DFT results

Sc2FeCuCo4C2 (I4/mmm) by DFT-PBEsol => density of states within about 0.2 eV of the Fermi level 0.596 states/eV per atom
KTlH2Cl4 (I422) by DFT-PBEsol => mean electron mass 0.57 electron masses
Ba-Sr-Mg-Ca compound Ba6Sr2MgCa3 (Imm2), +1.5% uniaxial strain parallel to [100] by PET-MAD-S 1.6 (machine-learned potential) (remark: without LO-TO splitting) => top optical phonon 125 cm⁻¹
CdAt3 (C2) by DFT-r2SCAN => mean electron mass 0.41 electron masses
Y-Sc-Sn compound YScSn (P4/nmm) by DFT-PBEsol => resistivity at 300 K 69.1 μΩ cm
Ag-In compound Ag5In (P-62m) by DFT-r2SCAN (remark: without LO-TO splitting) => top optical phonon 159 cm⁻¹
Au2ZnSiTe4 (I-4) by r2SCAN+rVV10 (remark: doubtful: the gap is so narrow that the bands may be inverted) => mean electron mass 0.03 electron masses
rubidium sodium zinc antimonide RbNaZn2Sb2 (P-3m1) by DFT-PBEsol (remark: without LO-TO splitting) => top optical phonon 208 cm⁻¹
Li5Cu (P4/mmm) by DFT-PBEsol => lowest optical phonon at the zone centre (negative if imaginary) 70.58 cm⁻¹
Pb3C2Ge (Imm2) by LAK (remark: doubtful: it includes the strain energy of another functional's geometry) => energy of formation 1.16 eV per atom
Y-Pd-Al-Ga compound YPd2AlGa2 (P-3m1) by r2SCAN-L => computed band gap 0.00 eV
Ba3In2As2P2 (C2) by HLE17 => mean electron mass 0.26 electron masses